Calculated properties

compound	system	theory	remark	result
α-cristobalite SiO2(101) with 4.9 single silanols per nm²	band of the O-H stretch of OH bonded to Si (one mode per cell) at the reacting site after the step O-HfCl3* + tBuOH → O-HfCl2(OtBu)* + HCl (earlier: HfCl4 binds at O-H and loses Cl as HCl), 1.6 nm² cell	rev-vdW-DF2	the product may have lower forms	mean internuclear distance r of the bonds taking part in the stretch 0.974 Å
β-Si3N4(0001) with 6.0 NH2 and 6.0 NH per nm²	band of the symmetric C-H stretch of CH3 bonded to C (one mode per cell) at the reacting site after the step N-H* + Si(nPr)(OMe)3 → N-Si(nPr)(OMe)2* + MeOH, 1.5 nm² cell	rev-vdW-DF2	the product may have lower forms	mean internuclear distance r of the bonds taking part in the stretch 1.104 Å
Si(111) surface with all other sites capped by H	band of the symmetric Si-H stretch of SiH2 bonded to Cl and Si (one mode per cell) at the reacting site after the step SiH2Cl2(g) → SiH2Cl* + Cl* (at two neighbouring top atoms (bare Si and bare Si)), 1.2 nm² per periodic cell	r²SCAN+rVV10	the product may have lower forms	mean internuclear distance r of the bonds taking part in the stretch 1.483 Å; Cartesian IFC between the bonded atoms in the bond direction 16.8 eV/Å²